formula, system, method, atomic spin population (Voronoi partitioning) [electrons]
m-HfO2, "Ag_i, charge +2, spin 1/2, about Ci symmetry, nucleus: Hf with 7 O at 2.03 to 2.25 Å and 1 Ag at 2.59 Å, 2.59 Å from the atom with the most spin, mean of 2 alike", PBEsol on HSE06 geometries, -0.005